DFT results

crystal, symmetry, functional, result
VCaRbI5Cl, #1, r2SCAN, largest spin moment on one atom 1.972 μB; energy of mixing from RbCaVCl6 and RbCaVI6 in the P312 structure -25.03 meV/atom
TiInK2Cl6, #148, HSE06, largest spin moment on one atom 0.882 μB